Calculated properties

## ClFLi2 (P4/nmm)
DFT-r2SCAN results
electron effective mass in the ab plane: 0.59 m_0
c-axis electron effective mass: 0.68 m_0